Simulation summary

At the LDA level, a (111) superlattice composed of the perovskites SrTiO3 and CaTiO3 (repeated bilayers of 3 and 1 cation planes, free of stress, P1 symmetry, pseudocubic axes a, b, c from shortest to longest) (remark: the same calculation in PBEsol on the r2SCAN+rVV10 structure missed its lab check; its symmetry isn't settled) shows an ε∞ along a of 6.31, an ion-clamped dielectric constant along b of 6.20 and an optical dielectric constant along the c axis of 6.30. At the PBEsol level, SrZrO3 with the perovskite structure (+2% biaxial strain in the (110) film plane, Pnma symmetry, axes of the pseudocubic cell with a ≤ b) (remark: the same calculation in PBEsol on the r2SCAN+rVV10 structure missed its lab check) shows an ε∞ along a of 4.68, an ion-clamped dielectric constant along b of 4.68 and an optical dielectric constant along the c axis of 4.66. According to LDA, perovskite SrTiO3 with 4 Sr replaced by Ca in a supercell of 8 formula units ((110)-oriented film, 0% biaxial epitaxial strain, one SQS supercell, Pm symmetry, apc ≤ bpc) (remark: the same calculation in PBEsol on the r2SCAN+rVV10 structure missed its lab check; for one orientation of the dopants) has an ε∞ along a of 6.14, an ion-clamped dielectric constant along b of 5.72 and an optical dielectric constant along the c axis of 6.16. At the PBEsol on r²SCAN+rVV10 geometries level, perovskite SrTiO3 with 1 Ti replaced by Hf in a supercell of 4 formula units (stress-free, space group P1, pseudocubic axes a ≤ b ≤ c) (remark: this method missed its lab check; its symmetry isn't settled) shows an ε∞ along a of 5.65, an ion-clamped dielectric constant along b of 5.65 and an optical dielectric constant along the c axis of 5.50. At the PBEsol on r²SCAN+rVV10 geometries level, In/Mo co-substituted anatase TiO2 with 2 In and 1 Mo on the Ti sublattice per 8 f.u. (space group P1, fully optimized lattice, most stable atomic arrangement found, axes referred to ideal anatase with a ≤ b) (remark: this method missed its lab check) shows an ε∞ along a of 5.87, an ion-clamped dielectric constant along b of 6.11 and an optical dielectric constant along the c axis of 5.66. According to PBEsol, Sr2TiO4 in the Ruddlesden-Popper structure with 4 substitutional Ba on the Sr sublattice per 4-formula-unit cell (lowest arrangement found, stress-free, space group P4/nmm, the ideal Ruddlesden-Popper cell's axes a ≤ b) (remark: the same calculation in PBEsol on the r2SCAN+rVV10 structure missed its lab check) has an ε∞ along a of 5.25, an ion-clamped dielectric constant along b of 5.25 and an optical dielectric constant along the c axis of 4.94. At the LDA level, anatase TiO2:Mg (1 Mg replacing Ti, 1 O vacancy, 16-formula-unit cell) (minimum-energy configuration among those sampled, fully optimized, Pm symmetry, axes as in undistorted anatase, ordered a ≤ b) (remark: the same calculation in PBEsol on the r2SCAN+rVV10 structure missed its lab check) shows an ε∞ along a of 6.44, an ion-clamped dielectric constant along b of 6.16 and an optical dielectric constant along the c axis of 5.89. According to PBEsol on r²SCAN+rVV10 geometries, MgO:Be (rock salt, 1 Be_Mg in 16 f.u.) ((111) film clamped to the lattice of VN, space group Cm, pseudocubic axes a ≤ b ≤ c) (remark: this method missed its lab check) has an ε∞ along a of 3.15, an ion-clamped dielectric constant along b of 3.15 and an optical dielectric constant along the c axis of 3.16. At the PBEsol level, the Ruddlesden-Popper phase Ca3Sn2O7 (zero-stress Cmc2_1 structure, axes as in the ideal tetragonal RP cell, a ≤ b) (remark: the same calculation in PBEsol on the r2SCAN+rVV10 structure missed its lab check) shows an ε∞ along a of 4.17, an ion-clamped dielectric constant along b of 4.17 and an optical dielectric constant along the c axis of 4.07. At the LDA level, a rutile (100) TiO2/SnO2 SL (2 and 1 cation planes in turn, stress-free, space group Pnn2, the ideal rutile cell's axes) (remark: the same calculation in PBEsol on the r2SCAN+rVV10 structure missed its lab check; the rutile cell can't hold a distortion that may lower it) shows an ε∞ along a of 5.88, an ion-clamped dielectric constant along b of 6.04 and an optical dielectric constant along the c axis of 7.17. At the PBEsol level, SrTiO3 with the perovskite structure (epitaxial (111) film, misfit strain -1%, P1 symmetry, a ≤ b ≤ c in pseudocubic notation) (remark: the same calculation in PBEsol on the r2SCAN+rVV10 structure missed its lab check; its symmetry isn't settled) shows an ε∞ along a of 6.24, an ion-clamped dielectric constant along b of 6.24 and an optical dielectric constant along the c axis of 6.29. At the LDA level, rock-salt MgO with 4 Be for Mg in 16 formula units (one quasi-random cell, (001) film at 0% biaxial strain, space group P1, pseudocubic axes a ≤ b) (remark: the same calculation in PBEsol on the r2SCAN+rVV10 structure missed its lab check) shows an ε∞ along a of 3.14, an ion-clamped dielectric constant along b of 3.15 and an optical dielectric constant along the c axis of 3.14. According to PBEsol on r²SCAN+rVV10 geometries, Sr2TiO4 in the Ruddlesden-Popper structure with 2 substitutional Ca on the Sr sublattice per 4-formula-unit cell (lowest arrangement found, stress-free, space group Cm, the ideal Ruddlesden-Popper cell's axes a ≤ b) (remark: this method missed its lab check; its symmetry isn't settled) has an ε∞ along a of 5.14, an ion-clamped dielectric constant along b of 5.15 and an optical dielectric constant along the c axis of 4.83. At the LDA level, the rutile phase of TiO2 ((001) film strained 25% of the way to the lattice of MoO2, space group I212121, the ideal rutile cell's axes a ≤ b) (remark: the same calculation in PBEsol on the r2SCAN+rVV10 structure missed its lab check; its symmetry isn't settled) shows an ε∞ along a of 7.22, an ion-clamped dielectric constant along b of 7.22 and an optical dielectric constant along the c axis of 8.92. According to PBEsol on r²SCAN+rVV10 geometries, SrTiO3 perovskite (1 Ti_Sr + 1 Sr vacancy per 4 f.u.) (lowest-energy configuration found, zero stress, space group P1, pseudocubic axes with a ≤ b ≤ c) (remark: this method missed its lab check) has an ε∞ along a of 5.48, an ion-clamped dielectric constant along b of 5.37 and an optical dielectric constant along the c axis of 4.99. According to LDA, rutile-phase TiO2 containing 2 Al in place of Ti and 1 vacant O site per 16 formula units (lowest arrangement found, (100) film at 0% biaxial strain, space group Fmm2, the ideal rutile cell's axes) (remark: the same calculation in PBEsol on the r2SCAN+rVV10 structure missed its lab check; functionals give different space groups) has an ε∞ along a of 6.27, an ion-clamped dielectric constant along b of 6.27 and an optical dielectric constant along the c axis of 7.71.